Calculated properties

Al0.9375Ga0.0625As/GaAs0.6875P0.3125 heterojunction grown on GaAs(001) | HSE06 + SOC | barrier height for electrons going from Al0.9375Ga0.0625As to GaAs0.6875P0.3125 0.045 eV | barrier height for holes going from Al0.9375Ga0.0625As to GaAs0.6875P0.3125 -0.463 eV | calculated bandgap of Al0.9375Ga0.0625As 1.968 eV | calculated bandgap of GaAs0.6875P0.3125 1.550 eV
AlAs0.4375P0.5625/AlAs0.3125P0.6875 on GaAs(001) | HSE06 + SOC | barrier height for electrons going from AlAs0.4375P0.5625 to AlAs0.3125P0.6875 -0.054 eV | barrier height for holes going from AlAs0.4375P0.5625 to AlAs0.3125P0.6875 0.033 eV | calculated bandgap of AlAs0.4375P0.5625 1.902 eV | calculated bandgap of AlAs0.3125P0.6875 1.880 eV
In0.375Ga0.625P/In0.3125Al0.6875As0.4375P0.5625 on GaAs(001) | HSE06 + SOC | barrier height for electrons going from In0.375Ga0.625P to In0.3125Al0.6875As0.4375P0.5625 -0.047 eV | barrier height for holes going from In0.375Ga0.625P to In0.3125Al0.6875As0.4375P0.5625 0.129 eV | calculated bandgap of In0.375Ga0.625P 1.951 eV | calculated bandgap of In0.3125Al0.6875As0.4375P0.5625 2.034 eV
InAs0.125Sb0.875/In0.9375Al0.0625Sb heterojunction grown on InSb(001) | HSE06 + SOC (remark: a layer has next to no gap) | barrier height for electrons going from InAs0.125Sb0.875 to In0.9375Al0.0625Sb 0.247 eV | barrier height for holes going from InAs0.125Sb0.875 to In0.9375Al0.0625Sb 0.009 eV | calculated bandgap of InAs0.125Sb0.875 -0.097 eV | calculated bandgap of In0.9375Al0.0625Sb 0.160 eV